Simulation summary

amorphous In-Ga-Zn-O (In:Ga:Zn = 1:4:1), O atom (bonded to 2 In, 1 Ga and 1 Zn at 1.93 to 2.36 Å), quenched, defect-free, sample ID 3; r2SCAN with semicore states (remark: such values missed their lab check; a learned potential made the glass); ¹⁷O quadrupolar coupling constant C_Q: 4.05 MHz
amorphous In-Ga-Zn-O (In:Ga:Zn = 3:1:2), O atom (neighbours Ga at 1.88 Å (which has 5 O), Zn at 2.07 Å (5 O), In at 2.08 Å (5 O), Zn at 2.27 Å (5 O); 3.16 Å from the defect) at an O vacancy (charge +2; the missing O was bonded to 3 In; nearest metals In at 2.5 Å, In at 2.6 Å, In at 3.0 Å, Zn at 3.2 Å and Zn at 3.4 Å), spectrum broadened by 1 eV, photon energies calibrated using the experimental ZnO peak; LAK with a full core hole on r2SCAN geometries (remark: such values missed their lab check; a learned potential made the glass); O K-edge XANES onset energy at σ = 0.25 Mb: 531.48 eV; O K-edge XAS centroid (528–548 eV): 538.75 eV; O K-edge XAS peak position (1st of 3 peaks): 534.6 eV; O K-edge NEXAFS peak energy (2nd peak out of 3): 540.6 eV; O K-edge XANES peak position (peak 3 of 3): 545.9 eV
H atom transfer from adsorbed CHNH to the Al-terminated Ni$_{2}$Al$_{3}$(10-11) surface, leaving HCN*; harmonic transition-state theory on rev-vdW-DF2 (remark: this method missed its lab check on barriers); log10 k$_{fwd}$ (s⁻¹) at 200 °C: -4.2; log10 k$_{fwd}$ (s⁻¹) at 300 °C: -1.1; log10 k$_{fwd}$ (s⁻¹) at 400 °C: 1.1; log10(k$_{rev}$/s⁻¹) at 300 °C, per site at unit coverages: -1.0
gaseous SiH3(OEt), name: ethoxysilane; binary-encounter-Bethe (BEB) theory on G0W0 levels//ωB97X-D3(BJ) (remark: not checked against measurements); 12 eV total electron ionisation (EI) cross-section: 0.118 Å²; 15 eV total electron ionisation (EI) cross-section: 1.14 Å²; 20 eV total electron ionisation (EI) cross-section: 3.76 Å²; 30 eV total electron ionisation (EI) cross-section: 7.73 Å²; 50 eV total electron ionisation (EI) cross-section: 10.9 Å²; 70 eV total electron ionisation (EI) cross-section: 11.6 Å²
bare rutile SnO2(110), ordered monolayer of the alcohol C12H26O (R-OH → RO* + H*, R = dodecyl, H* on a surface anion); optB88-vdW on rev-vdW-DF2 geometries (remark: not checked against measurements; sensitive to the slab's thickness; a small difference, which magnifies errors); reaction energy per additional molecule as coverage goes from 2.33 to 3.11 nm⁻² (negative if favourable): -2.7 eV
In on Hf's site near the interface of amorphous HfO2 on amorphous In3GaZn2O8, 0.7 Å into the amorphous HfO2 from interface 2, at a site bonded to 8 O; TASK (remark: one site in one model; shallow levels aren't counted); stable defect charge from VBM to CBM of amorphous In$_{3}$GaZn$_{2}$O$_{8}$: -1 e
reaction of the OH⁻ anion with SiF$_{3}$–N(CH$_{3}$)$_{2}$ (model compound for SiCN) that cleaves the Si–N linkage in water, 3 additional explicit water molecules, 1 M etchant, associative mechanism; r2SCAN-D4/SMD//B3LYP-D4 (remark: this method missed its lab check; ωB97M-V's Si-N barriers are far below those from measured etch rates); overall free-energy barrier ΔG‡ (25 °C, largest climb from the reactants or any earlier minimum): 40.7 kJ/mol; log10 of the per-bond transition state theory rate in s⁻¹ at 25 °C in 1 M etchant: 5.7
amorphous In-Ga-Zn-O (In:Ga:Zn = 1:1:2), Zn atom (bonded to 5 O; 2.92 Å from the defect) at an O vacancy holding one H (charge +1; as H on metal; the missing O was bonded to 1 In, 1 Ga and 2 Zn; nearest metals Ga at 1.8 Å, Zn at 2.2 Å, In at 2.5 Å, Zn at 2.9 Å and Ga at 3.2 Å); LAK on r2SCAN geometries (remark: such values missed their lab check; a learned potential made the glass); ⁶⁷Zn quadrupole coupling constant (C_Q): 16.4 MHz
(101) face of α-cristobalite (SiO$_{2}$) bearing 4.9 single silanols (≡Si–OH) per square nanometre, reaction Ga-O-H* + Ti(OMe)4 → Ga-O-Ti(OMe)3* + MeOH (next cycle's ligand exchange; following O-H* + GaMe3 → O-GaMe2* + CH4 and then O-GaMe2* + H2O → O-GaMe(OH)* + CH4 and then O-GaMe(OH)* + H2O → O-Ga(OH)2* + CH4; the grafted Ga is bonded to one O and one OH of the surface), cell area 1.63 nm²; r2SCAN+rVV10 (remark: other bonds change too; the reference surface relaxed to a lower form; the starting fragment isn't quite the equation's); ΔZPE (adsorbed reactants → transition state): 0.02 eV
Ti$_{2}$N (space group P4$_{2}$/mnm), point defect Rh$_\text{Ti}$; PBEsol on r2SCAN geometries (remark: not checked against measurements); Rh impurity formation energy, referenced to bulk Rh and bulk Ti: 2.08 eV
Mo3Si (space group Pm-3n), Ti on Mo's site; r²SCAN; Ti Bader charge: 1.21 e; magnetic moment on the Ti atom: 0 μB; trace of the relaxation volume tensor: -0.1 Å3; closest Ti-Mo contact: 2.42 Å; closest Ti-Si contact: 2.71 Å
the aqueous oxidation of the Ge-Ge bond of Ge(GeH3)(OH)F-GeH3 (a cluster model of germanium) by H2O2, 3 further explicit waters, etchant at 1 mol/L, multistep oxidation; LC-ωPBE-D3(BJ)/SMD//B3LYP-D4 (remark: this method missed its lab check); complexation free energy at 25 °C (reactant complex minus separated reactants): 20.4 kJ/mol; Gibbs free energy of the first transition state (Ge-O bond formation and 2 H transfers) relative to the separated reactants at 25 °C: 67.6 kJ/mol; relative Gibbs energy of the intermediate adduct (25 °C, separated reactants taken as zero): 68.1 kJ/mol; TS2 free energy at 25 °C referenced to infinitely separated reactants (Ge-O bond making, Ge-Ge and O-O bond breaking): 139.6 kJ/mol; Gibbs free energy of the product complex relative to the separated reactants at 25 °C: -359.5 kJ/mol
clean InP(111)A-2×2, reaction In(CH3)3(g) → In(CH3)2* + CH3* (dissociative adsorption; In(CH3)2 goes to the P atom and CH3 to the In atom) at two bonded surface atoms (bare In and bare P), 1.80 nm² cell; ωB97M-V//r2SCAN+rVV10 (remark: not checked against measurements); binding energy before reaction (negative if bound): -1.01 eV; product energy referenced to the separated reactants: -1.73 eV
B-segregated Rh(111)/Ti(0001) coincidence interface, A = 1.00 nm² per solute, coincidence lattice of 16:13 surface meshes, azimuthal rotation 13.9°, Ti strained by 1.6% and 1.6%; RPBE (remark: the same calculation in r2SCAN missed its lab check; an idealized interface, with no sites tried inside the Ti; a lower structure may exist; a lower, rearranged form on a fracture surface isn't counted; the conductor would break within itself first); Rice-Wang change in work of separation per solute atom, solute on the Ti fracture surface (negative if embrittling): 1.02 eV
amorphous In-Ga-Zn-O (In:Ga:Zn = 4:1:1), O atom (bonded to 4 In; 2.64 Å from the defect) at an O vacancy holding two H (charge 0; as two H on metals; the missing O was bonded to 4 In; nearest metals In at 2.1 Å, In at 2.2 Å, In at 2.3 Å, In at 2.4 Å and Ga at 3.2 Å); LAK on r2SCAN geometries (remark: such values missed their lab check; a learned potential made the glass); ¹⁷O quadrupolar coupling constant C_Q: 2.28 MHz
bare GaN(10-10) surface, ordered monolayer of the thiol C12H23F3S (R-SH → RS* + H*, R = 12,12,12-trifluorododecyl, H* on a surface anion), 1-molecule cell, 3.04 molecules/nm²; optB88-vdW on rev-vdW-DF2 geometries (remark: this kind of calculation missed its lab check; such changes were mostly too negative); WF shift vs. uncoated substrate (flat-band vacuum-level step): 0.65 eV
ordered GeSe$_{0.75}$S$_{0.25}$ (space group P-1), vanadium replacing germanium, ordered alloy, Wyckoff position 2i with 1 S and 2 Se neighbors at an average distance of 2.53 Å; DD-RSH-CAM; distance between V and its nearest neighbor S in the 0 charge state: 2.50 Å; magnitude of the V displacement from its lattice site for defect charge 0: 0.67 Å
β-Ga$_{2}$O$_{3}$, Li$_\text{Ga}$–Ti$_\text{Ga}$ center, charge +2, spin 3/2, on the Ga site with 4 O at a mean 1.84 Å and the Ga site with 6 O at a mean 2.00 Å, about Cs symmetry, nucleus: Ga with 6 O at 1.93 to 2.06 Å, 4.4 Å from the atom with the most spin, mean of 2 alike; PBEsol on HSE06 geometries (remark: the ground state is unsure; the sign means little, as η is near 1); ⁶⁹Ga quadrupolar coupling constant C$_{Q}$: 10.6 MHz
O on N's site with added H near the interface of Al2O3 on GaN(0001), 6.2 Å into the GaN from its (000-1) nitrogen-face interface with Al$_{2}$O$_{3}$ (interface 2); TASK (remark: one site in one model; shallow levels aren't counted; the passivant doesn't stay bonded at the defect); thermodynamically stable charge state for E$_{F}$ at the GaN valence band maximum: 2 e; thermodynamically stable charge state at E$_{F}$ = E$_{CBM}$ in GaN: 0.00 e
dissociation step Co(CO)$_{3}$(NO)(ad) → Co(CO)$_{2}$(NO)(ad) + CO(ad) on Al/Co-terminated CoAl(110) precovered with 17.6 × 10¹⁴ Co atoms/cm², supercell area of 0.91 nm²; rev-vdW-DF2 (remark: this method missed its lab check on clean surfaces' barriers; only an estimate, as no saddle converged; the clean surface's value is doubtful; further bonds break past the saddle); difference in gas-referenced transition-state energy between the covered and clean surfaces (covered − clean): -1.02 eV
RhSi (space group Pnma), Cr on Si's site; r²SCAN; Cr Bader charge: 0.93 e; magnetic moment on the Cr atom: 2.94 μB; trace of the relaxation volume tensor: 3.4 Å3; closest Cr-Rh contact: 2.51 Å; closest Cr-Si contact: 2.63 Å
bare Si0.5Ge0.5(100), with buckled dimers (p(2×2)), C atom (bonded to 2 C and O) of intact adsorbed acetylacetone (enol), coverage 0.82 per nm²; HSE06 ΔSCF on r2SCAN+rVV10 geometries (remark: not checked against measurements; one random arrangement of the alloy; less sure, as electrons probably drifted into a level that the hole pulls down); C 1s core-level binding energy shift ΔE$_{B}$ referenced to C bonded to O and 2 C in the free Hacac molecule (1.31, 1.38 and 1.49 Å from its heavy neighbors): -2.12 eV
TiSi$_{2}$ (space group Cmcm), point defect Os$_\text{Ti}$, chemical potentials bounded by the elemental phases or spontaneous vacancy formation, competing compounds not considered; RPBE on r2SCAN geometries (remark: not checked against measurements); defect formation energy of dissolved Os, Ti-rich chemical potentials, bulk Os reference: 2.41 eV; defect formation energy of dissolved Os, Si-rich chemical potentials, bulk Os reference: 1.03 eV
aqueous cleavage of the Si-H bond of SiH2(CH3)-H (a cluster model of hydrogen-rich SiC or SiCO) by F⁻, 3 additional explicit water molecules, 1 M etchant, associative mechanism; PBE0-D3(BJ)/SMD//B3LYP-D4 (remark: this method missed its lab check); overall free-energy barrier ΔG‡ (25 °C, largest climb from the reactants or any earlier minimum): 101.5 kJ/mol; log10 of the per-bond transition state theory rate in s⁻¹ at 25 °C in 1 M etchant: -5.0
monoclinic HfO$_{2}$ (space group P2$_{1}$/c), Ta$_\text{Hf}$–Zr$_\text{Hf}$ center, charge -1, spin 1, about C1 symmetry, nucleus: O with 2 Hf at 2.00 to 2.08 Å and 1 Ta at 2.12 Å, 2.12 Å from the atom with the most spin; HSE06; site-projected net spin of p character (PAW sphere): 0.008 electrons
MgZnSe2 (space group P-4m2), Nb on Mg's site, an ordered alloy; r2SCAN+rVV10 with HSE06 band edges; zero-phonon line for electron capture in charge state +2: 2.04 eV; Franck–Condon shift for electron capture at charge +2: 0.33 eV; mean phonon energy of the q → q − 1 electron-capture transition with q = +2: 27 meV; HR factor S, lower limit (e⁻ capture, charge state +2): 12.2; classical electron capture barrier for charge state +2: 2.25 eV; 300 K emission peak width (FWHM) for capture of a CBM electron by the +2 charge state: 0.32 eV
amorphous In-Zn-O with In:Zn = 1:5, O atom (bonded to 4 Zn; 1.69 Å from the defect) at an O vacancy (charge +2; the missing O was bonded to 1 In and 3 Zn; nearest metals Zn at 1.7 Å, Zn at 1.9 Å, Zn at 2.5 Å, In at 2.7 Å and Zn at 3.3 Å); HSE06 on r2SCAN geometries (remark: such values missed their lab check; a learned potential made the glass; includes a lasting rearrangement of the glass); ¹⁷O quadrupolar coupling constant C_Q: -3.12 MHz
alpha-Al2O3 (space group R-3c), Ca on Al's site next to Mg on Al's site, charge -1, spin 1/2, about C1 symmetry, nucleus: Mg with 6 O at 1.91 to 2.21 Å, part of the defect, 1.99 Å from the atom with the most spin; r2SCAN on HSE06 geometries; ²⁵Mg nuclear quadrupole coupling constant: 7.37 MHz; net spin within the atom's Voronoi cell: -0.003 electrons
AlTi$_{2}$C (space group P6$_{3}$/mmc), V_Ti–Cl complex; PBEsol on rescaled r2SCAN geometries (remark: not checked against measurements; the lone vacancy reconstructs, with one Al atom moved from its own site to a site of Ti); log₁₀ c$_{v}$ for 50% Cl trapping at 100 °C (c$_{v}$ in vacancies per host atom): -49.4; log₁₀ c$_{v}$ for 50% Cl trapping at 400 °C (c$_{v}$ in vacancies per host atom): -27.8; log₁₀ c$_{v}$ for 50% Cl trapping at 800 °C (c$_{v}$ in vacancies per host atom): -17.8
reaction Ni(Me-amd)2* → Ni(Me-amd)* + Me-amd* on Al/Ni-terminated NiAl(110) precovered with 1.8 CH3CH(CH2)CH3 per nm², 1.64 nm² cell, Me-amd: N,N'-dimethylacetamidinate; RPBE//rev-vdW-DF2; forward barrier E$_{a}$,fwd, referenced to the adsorbed reactant: 0.70 eV; apparent activation energy relative to the gas-phase reactant: -0.16 eV
interstitial H near the interface of Si2N2O on Si(001), 0.8 Å into the amorphous Si2N2O from interface 1, bonded to 1 Si at charge +1, bonded to 1 Si at charge -1; TASK (remark: one site in one model; shallow levels aren't counted; includes a wider rearrangement of the stack); stable charge state at the Si VBM: 1 e; equilibrium charge state at E$_{F}$ = E$_{C}$ in Si: -1 e
amorphous In-Ga oxide (In:Ga = 1:5), O atom (bonded to 3 Ga; 3.09 Å from the defect) at an O vacancy (charge 0; the missing O was bonded to 3 Ga; nearest metals Ga at 1.5 Å, Ga at 1.7 Å, Ga at 1.9 Å, Ga at 3.6 Å and Ga at 3.6 Å); HSE06 on r2SCAN geometries (remark: such values missed their lab check; a learned potential made the glass); ¹⁷O quadrupolar coupling constant C_Q: 6.49 MHz